At the transition-state theory on HSE06-D3(BJ)//r2SCAN+rVV10 level, the reaction O-H* + Ru(EtCp)(dmpd) → O-Ru(EtCp)* + Hdmpd (Ru(EtCp)(dmpd) = (2,4-dimethylpentadienyl)(ethylcyclopentadienyl)ruthenium) at a full inhibitor layer of (dimethylamino)trimethylsilane (bound by SiMe3(NMe2) + H* → SiC3H9* + C2H7N; 2.8 per nm²), less one molecule per cell, on amorphous SiO2 surface bearing 4.1 OH groups per nm² (1.45 nm² cell, gas at 10 Pa) (remark: not checked against measurements; from a constrained structure, not a true saddle; one patch of a glass that a learned potential made; the slab has a lower form; the top may be a constrained point on the way into the layer; with estimated vibrations) shows an Arrhenius activation energy of the reaction from the adsorbed state at 250 °C of 1.96 eV, a log k (base 10, k in s⁻¹) for the surface reaction from the adsorbed state at 250 °C of -5.6, a base-10 logarithm of the reverse rate coefficient in s⁻¹ at 250 °C of 4.6 and a log10 of the probability of reaction per gas-surface collision at 250 °C of -17.2.